[r²SCAN+rVV10] Ni₃GeS₅ (space group P3m1, trigonal): net spin moment = 0.06 μ_B/atom